Calculated properties

Formula, System, Theory, Remark, Result
"otherwise clean Ge(001)-2×1, with one Ga atom as the first atom's partner in its dimer", "reaction H* + H* → H2(g) (recombinative desorption) at neighbouring atoms of two dimers in one row (Ge-H and Ge-H), 2.56 nm² cell", r2SCAN+rVV10, -, zero-point vibrational energy correction to the barrier height -0.10 eV; ZPE(separated products) − ZPE(initial state) -0.13 eV
elementary step Ru(CH3C(CH2)CH3)Cl3* → RuCl3* + CH3C(CH2)CH3* over Al–Ru-terminated RuAl(110), -, harmonic transition-state theory on RPBE//rev-vdW-DF2, "the barrier may be far too high, as the path may not begin at the reactant's lowest pose", "log10(k_f/s⁻¹) at 200 °C 10.7; log10(k_f/s⁻¹) at 300 °C 11.2; log10(k_f/s⁻¹) at 400 °C 11.6; log₁₀(k_−1/s⁻¹), reverse step, per site with θ = 1 for each reacting adsorbate, T = 300 °C 10.0"